Simulation summary

[r2SCAN] Al (aluminium) (space group Fm3̄m, #225), cleavage on the (210) plane, cut between atomic planes 0.89 Å apart: decohesion stress at 0.15 Å opening without atomic relaxation = 7.56 GPa, decohesion stress at 0.3 Å opening without atomic relaxation = 11.9 GPa, decohesion stress at 0.45 Å opening without atomic relaxation = 14.0 GPa, decohesion stress at 0.6 Å opening without atomic relaxation = 14.6 GPa, decohesion stress at 0.8 Å opening without atomic relaxation = 13.7 GPa, decohesion stress at 1.05 Å opening without atomic relaxation = 11.2 GPa
[r2SCAN] Cu (copper) (space group Fm3̄m, #225), cleavage through a sheet of Rh on Cu sites in the (111) plane, 4.52 Rh per nm² or 1 per 4 primitive cells of the plane, neutral cell, cut between atomic planes 2.06 Å apart: decohesion stress at 0.25 Å opening without atomic relaxation = 20.2 GPa, decohesion stress at 0.45 Å opening without atomic relaxation = 23.9 GPa, decohesion stress at 0.65 Å opening without atomic relaxation = 22.6 GPa, decohesion stress at 0.9 Å opening without atomic relaxation = 18.6 GPa, decohesion stress at 1.4 Å opening without atomic relaxation = 10.7 GPa, decohesion stress at 2.2 Å opening without atomic relaxation = 3.90 GPa